Computed values

BiAsN₂F₂ (space group C2/c, no. 15), +4.5% shear, axes [001] and [010] by PBE+D3 (remark: doubtful: the k-points may have missed a band edge, or a crossing of bands) -> mean electron mass 0.82 m_e
Ba₂ZrSnO₆ (space group Fm3̄m, no. 225) by PBEsol -> energy of formation -2.94 eV/atom
W₂SSe₃ (space group P3m1, no. 156), +1.5% [11̄00] uniaxial strain, lateral dimensions fixed by r2SCAN+D3(BJ) -> energy relative to the unstrained cell 2.952 meV/atom, uniaxial stress, positive in tension 3.114 GPa
SnHfS3 (space group Pnma), -1% uniaxial strain along [010] by PBEsol -> longest distance from Hf to its first shell of neighbours 2.557 Å, mean transverse strain 0.261 %
GeSi₃C₃Sn (space group Pm, no. 6), external pressure of 10 GPa by LDA -> density of states within about 0.2 eV of the Fermi level 0.111 states/eV per atom
Ru₇Rh₃ (space group P6̄m2, no. 187) by LDA -> volume 13.1 Å³/atom
Al₂AsSb (space group R3m, no. 160) by LDA -> hole mass (harmonic mean over directions) 0.200 m_e, shear modulus (Hill average) 34.01 GPa, Young's modulus (Hill average) 86.54 GPa, elastic constant C11 113.8 GPa, elastic constant C12 39.64 GPa
tetragonal germanium(IV) sulfide (space group I4̄2d, no. 122) by LDA -> lattice constant a 5.350 Å, lattice constant c 9.210 Å, density 3.446 g/cm³, mean distance to the nearest neighbour 2.219 Å; vs measured: a = 5.48, c = 9.14 Å (II); GeS2 (phase not stated): density = 3.09 g/cm³